Simulation summary

Within TASK on r²SCAN geometries, InGaZnO4 (R3m) with Hf on 6.25% of the In sites (7.7×10²⁰ cm⁻³) (crystal with Ga and Zn in separate layers, periodic array of neutral dopants, at the undoped r2SCAN lattice, site symmetry 3m, no spin-orbit coupling) (remark: not checked against measurements; another form is close in energy, and other methods may prefer it) is found to have a Fermi level position above the CBM (pristine host, same electron density, compensating jellium) of 0.925 eV.
Within optB88-vdW//rev-vdW-DF2, the O-transfer step from adsorbed CH3C(N)NC(CH2)O to the Cu(111) surface, CH3C(N)NC(CH2)O* → CH3C(N)NCCH2* + O* (remark: not checked against measurements) is found to have a reaction energy with each species adsorbed separately of 1.02 eV.
Within ωB97X-D3(BJ), gaseous In(NH3) (name: ammineindium) is found to have a Hirshfeld partial charge on indium of -0.15 e, a q_Hirshfeld(NH3) of 0.15 e, a spin population (Hirshfeld) of the indium atom of 0.96 and a Hirshfeld spin population on the NH3 ligand of 0.04.
Within HSE06, polar orthorhombic (Pca21) Hf0.5Zr0.5O2 with Cr on 18.8% of the cation sites and compensating vacancies on 4.69% of the O sites (stress-free, one quasi-random Hf13Zr13Cr6O61 cell) (remark: not checked against measurements; uncertain, as one strain is very soft) is found to have an arithmetic mean of the Voigt and Reuss bulk moduli of 142 GPa and a shear modulus (Voigt–Reuss–Hill average) of 74 GPa.